Crystal  System  Functional  Remark  Result
attack of HF2⁻(aq) that breaks the Zr–O bond of Zr(OH)3-OSi(OH)3 (a cluster representing zirconium silicate)  pathway with the entering group first bound to the metal, at 1 M etchant with 3 more explicit waters  PBE0-D3(BJ)/SMD//B3LYP-D4  this method missed its lab check; the change with temperature is unreliable; the metal has fewer neighbors than in many solids, so may react far more easily than its film; the metal may hold too few waters; ωB97M-V's barriers on metals are below measured ones; forms with a further bridge, which can be much lower, were left out  log10 of the Eyring rate per bond in s⁻¹ (80 °C, 1 mol/L of etchant) 5.8
Si–Si bond scission by NH2O⁻ in water for the silicon model cluster SiH(SiH3)2–SiH3  plus 3 explicit H2O, etchant conc. 1 M, proceeding associatively  r2SCAN-D4/SMD//B3LYP-D4  this method missed its lab check; the change with temperature is unreliable  log10 of the Eyring rate per bond in s⁻¹ (80 °C, 1 mol/L of etchant) 0.8
aqueous cleavage of the Si-O bond of Si(CH3)-O at a corner of the cage Si4O6, whose other corners bear H (a cluster model of a low-k organosilicate) by acid hydrolysis with H3O⁺  3 additional explicit water molecules, 1 M etchant, direct pathway without adduct formation  LC-ωPBE-D3(BJ)/SMD//B3LYP-D4  this method missed its lab check; the change with temperature is unreliable; probably too high, as the hydronium must stay beside the bond  log10 of the Eyring rate per bond in s⁻¹ (80 °C, 1 mol/L of etchant) 0.1; log10 of the Eyring rate per bond in s⁻¹ (160 °C, 1 mol/L of etchant) 0.8
reaction of the GaN model cluster Ga(OH)2(H2O)-NHGa(OH)2(H2O) with two molecules of HF in water that breaks the Ga–N bond  microsolvated by 3 additional H2O, c(preassociated etchant) = 1 mol/L, entering ligand first adds to the metal center  ωB97M-V/C-PCM//B3LYP-D4  this method missed its lab check; the change with temperature is unreliable; rough, as its top isn't a saddle; the metal has fewer neighbors than in many solids, so may react far more easily than its film; the metal may hold too few waters; ωB97M-V's barriers on metals are below measured ones; forms with a further bridge, which can be much lower, were left out  log10 of the Eyring rate per bond in s⁻¹ (80 °C, 1 mol/L of preassociated etchant) 3.3
aqueous Ge-O scission with HCl as the etching species (GeCl(OH)2-OGeH3 cluster for GeO2)  3 more waters included explicitly, 1 mol dm⁻³ etchant with its components already associated, proceeds associatively  r2SCAN-D4/SMD//B3LYP-D4  this method missed its lab check; the change with temperature is unreliable  log10 of the Eyring rate per bond in s⁻¹ (80 °C, 1 mol/L of preassociated etchant) 6.2
aqueous cleavage of the Si-C bond of SiF-CH2 at a corner of the cage Si4(CH2)6, whose other corners bear H (a cluster model of SiC) by F⁻  plus 3 explicit H2O, etchant conc. 1 M, proceeding associatively  PBE0-D3(BJ)/SMD//B3LYP-D4  this method missed its lab check; the change with temperature is unreliable  log10 of the Eyring rate per bond in s⁻¹ (80 °C, 1 mol/L of etchant) -13.7
aqueous HO2⁻ oxidation of the Ge–Si bond in SiGe below its native oxide (modeled by the cluster Ge(OSiH3)3-SiH3)  3 additional explicit water molecules, 1 M etchant, stepwise oxidation  ωB97M-V/C-PCM//B3LYP-D4  this method missed its lab check; the change with temperature is unreliable; another path, with a much lower barrier, may be taken instead; ωB97M-V's barriers for Ge and SiGe are far above those from measured etch rates  log10 of the Eyring rate per bond in s⁻¹ (80 °C, 1 mol/L of etchant) 4.9
cleavage of the Si-N bond in Si(NHSiH3)2F-NHSiH3 (Si3N4 cluster model) by aqueous HF in the presence of HCl  3 more waters included explicitly, 1 mol dm⁻³ etchant with its components already associated, proceeds associatively  ωB97M-V/C-PCM//B3LYP-D4  this method missed its lab check; the change with temperature is unreliable; ωB97M-V's Si-N barriers are far below those from measured etch rates  log10 of the Eyring rate per bond in s⁻¹ (80 °C, 1 mol/L of preassociated etchant) 6.7
aqueous Sn-O scission with HF as the etching species (Sn(OH)3-OSn(OH)3 cluster for SnO2)  no further explicit waters, etchant at 1 mol/L, a path on which the metal first binds the new group  ωB97M-V/C-PCM//B3LYP-D4  this method missed its lab check; the change with temperature is unreliable; the metal has fewer neighbors than in many solids, so may react far more easily than its film; the metal may hold too few waters; ωB97M-V's barriers on metals are below measured ones; forms with a further bridge, which can be much lower, were left out  log10 of the Eyring rate per bond in s⁻¹ (80 °C, 1 mol/L of etchant) 3.0
cleavage of the Si–O bond in the Ti silicate model cluster Si(OH)3-OTi(OH)3 by aqueous HF  plus 3 explicit H2O, etchant conc. 1 M, proceeding associatively  PBE0-D3(BJ)/SMD//B3LYP-D4  this method missed its lab check; the change with temperature is unreliable; the metal has fewer neighbors than in many solids, so may react far more easily than its film; the metal may hold too few waters; forms with a further bridge, which can be much lower, were left out  log10 of the Eyring rate per bond in s⁻¹ (80 °C, 1 mol/L of etchant) 4.3
reaction in water in which peracetic acid oxidizes the Si–Si bond of SiH2F–SiH3 (a molecular model of silicon)  3 additional explicit water molecules, 1 M etchant, stepwise oxidation  PBE0-D3(BJ)/SMD//B3LYP-D4  this method missed its lab check; the change with temperature is unreliable  log10 of the Eyring rate per bond in s⁻¹ (80 °C, 1 mol/L of etchant) 2.3
aqueous cleavage of the Si-O bond of Si(C2H5)(OH)2-OSiH3 (a cluster model of a low-k film or a silane's monolayer) by H3PO4  plus 3 explicit H2O, etchant conc. 1 M, proceeding associatively  PBE0-D3(BJ)/SMD//B3LYP-D4  this method missed its lab check; the change with temperature is unreliable  log10 of the Eyring rate per bond in s⁻¹ (80 °C, 1 mol/L of etchant) -0.3; log10 of the Eyring rate per bond in s⁻¹ (160 °C, 1 mol/L of etchant) 0.2
aqueous cleavage of the Al-F bond of AlF2(H2O)3-F by F⁻  pathway with the entering group first bound to the metal, at 1 M etchant with 3 more explicit waters  r2SCAN-D4/SMD//B3LYP-D4  this method missed its lab check; the change with temperature is unreliable; ωB97M-V's barriers on metals are below measured ones  log10 of the Eyring rate per bond in s⁻¹ (80 °C, 1 mol/L of etchant) 6.6
hydrolytic cleavage of the Si–H bond in Si(SiH3)3-H (a cluster representing silicon) in liquid water  associative pathway in pure water, 3 extra explicit H2O  r2SCAN-D4/SMD//B3LYP-D4  this method missed its lab check; the change with temperature is unreliable  log10 of the Eyring rate per bond in s⁻¹ (80 °C, in pure water) -6.8; log10 of the Eyring rate per bond in s⁻¹ (160 °C, in pure water) -4.7
aqueous cleavage of the Hf-O bond of Hf(OH)3-OZr(OH)3 (a cluster model of doped or mixed HfO2) by HF  pathway with the entering group first bound to the metal, at 1 M etchant with 3 more explicit waters  r2SCAN-D4/SMD//B3LYP-D4  this method missed its lab check; the change with temperature is unreliable; the metal has fewer neighbors than in many solids, so may react far more easily than its film; the metal may hold too few waters; ωB97M-V's barriers on metals are below measured ones; forms with a further bridge, which can be much lower, were left out  log10 of the Eyring rate per bond in s⁻¹ (80 °C, 1 mol/L of etchant) 2.7
aqueous cleavage of the Si-C bond of SiF-CH2 at a corner of the cage Si4(CH2)6, whose other corners bear H (a cluster model of SiC) by acid hydrolysis with H3O⁺  3 additional explicit water molecules, 1 M etchant, direct pathway without adduct formation  PBE0-D3(BJ)/SMD//B3LYP-D4  this method missed its lab check; the change with temperature is unreliable; probably too high, as the hydronium must stay beside the bond  log10 of the Eyring rate per bond in s⁻¹ (80 °C, 1 mol/L of etchant) -16.1; log10 of the Eyring rate per bond in s⁻¹ (160 °C, 1 mol/L of etchant) -12.1